Simulation summary

Within r2SCAN+U, FeCrO$_{3}$(PO$_{4}$) [P2$_{1}$, no. 4] is found to have an energy of formation of -1.92 eV per atom.

Within r2SCAN+U, Na2FeO4 [Fd-3m] is found to have an energy of formation of -1.26 eV per atom. Experimentally, Na2FeO4 (phase not stated) has a formation enthalpy of -251 kcal/mol.

LiCrV$_{2}$O$_{4}$ [P2/c, no. 13] was studied in r2SCAN+U, where its energy of formation equals -2.25 eV per atom.

Within r2SCAN, Mn$_{2}$BiSb [P6$_{3}$/mmc, no. 194] is found to have an energy of formation of -0.09 eV per atom.